Simulation summary

At the r2SCAN+rVV10 level, Ge4Te3Se (space group P63mc) shows a formation energy of -0.1 eV/atom. At the r2SCAN+U level, LiCo4GaO8 (space group P63mc) shows a formation energy of -1.5 eV/atom. According to rev-vdW-DF2, zinc-blende indium arsenide has a formation energy of -0.2 eV/atom. Measurements on InAs (F-43m) find a formation enthalpy of -58.6 kJ/mol (298 K). At the r2SCAN level, Cu1 Ir2 Pt1 Sn4 Sr1 Ta3 (space group No. 160) shows a formation energy of -0.5 eV/atom. At the r2SCAN level, pyrite-type RuS2 (space group Pa-3) shows a formation energy of -0.7 eV/atom. Measurements on it find a formation enthalpy of -47 kcal/mol (298 K). According to r2SCAN+rVV10, InGePS (space group P63mc) has a formation energy of -0.3 eV/atom. At the HSE06+D3 level, Sn2Sb2Se5 (space group P-3m1) shows a formation energy of -0.3 eV/atom. In experiments on Sn2Sb2Se5 (phase not stated), the formation enthalpy is -338.6 kJ/mol (298 K, EMF). At the r2SCAN+rVV10 level, CsScO2 (space group Cmce) shows a formation energy of -2.9 eV/atom. According to r2SCAN+U, Nb6 O11 V3 (space group No. 164) has a formation energy of -2.4 eV/atom. At the r2SCAN+rVV10 level, F12 S2 Si1 (space group No. 147) shows a formation energy of -2.3 eV/atom. At the r2SCAN+U level, O4 Rh1 W1 (space group No. 65) shows a formation energy of -1.7 eV/atom. At the HSE06 level, ordered InSb<sub>0.5</sub>P<sub>0.5</sub> (space group No. 122) shows a formation energy of -0.3 eV/atom. According to r2SCAN, Al7 Ge1 Sc3 Zn1 (space group No. 139) has a formation energy of -0.4 eV/atom. At the r2SCAN level, barium tetraborate (space group No. 31) shows a formation energy of -2.8 eV/atom. According to HSE06+D3, (SF3)(BF4) (space group P-4) has a formation energy of -2.3 eV/atom. As measured, (SF3)(BF4) (phase not stated) has a formation enthalpy of -2025 kJ/mol, or -2.332 eV/atom (298 K). At the r2SCAN+rVV10 level, LiGaGe2N4 (space group I-42m) shows a formation energy of -0.5 eV/atom. At the r2SCAN level, C2 Sc1 V1 (space group No. 166) shows a formation energy of -0.6 eV/atom. According to r2SCAN+rVV10, Ge1 S1 Se1 Sn1 (space group No. 26) has a formation energy of -0.4 eV/atom. According to r2SCAN+rVV10, LaOI (space group Imm2) has a formation energy of -3.1 eV/atom. According to r2SCAN+rVV10, Ag1 Bi9 Mg4 Sr9 (space group No. 26) has a formation energy of -0.9 eV/atom. According to r2SCAN+rVV10, SnGeTeSe (space group Pmn21) has a formation energy of -0.2 eV/atom. At the r2SCAN level, V3CoBe3B2 (space group P-62m) shows a formation energy of -0.4 eV/atom. At the r2SCAN level, calcium-ferrite-type CaGa<sub>2</sub>O<sub>4</sub> (space group No. 62) (spin-unpolarized) shows a formation energy of -2.4 eV/atom. At the r2SCAN level, Bi3SnO7 (space group C2221) shows a formation energy of -1.3 eV/atom. At the r2SCAN+rVV10 level, Ba8 Pt1 Te5 (space group No. 166) shows a formation energy of -1.6 eV/atom. According to r2SCAN, Ge1 Pa1 Sn2 (space group No. 123) has a formation energy of -0.3 eV/atom. At the r2SCAN+rVV10 level, ordered In<sub>0.25</sub>Ga<sub>0.75</sub>Se (space group No. 156) shows a formation energy of -0.6 eV/atom. At the r2SCAN level, lead hexaselenohypodiphosphate (space group No. 148) shows a formation energy of -0.4 eV/atom. According to HSE06, zinc fluoride (space group No. 60) has a formation energy of -2.5 eV/atom. In experiments on ZnF2 (P42/mnm), the formation enthalpy is -736.4 kJ/mol, or -2.544 eV/atom (298 K). At the r2SCAN+rVV10 level, Mo3 Na1 S2 Se3 Tc3 Te3 (space group No. 146) shows a formation energy of -0.7 eV/atom. According to r2SCAN, In1 Pt3 Sb2 Y3 (space group No. 44) has a formation energy of -1.2 eV/atom. At the r2SCAN+rVV10 level, Au3 Cs1 (space group No. 166) shows a formation energy of -0.2 eV/atom.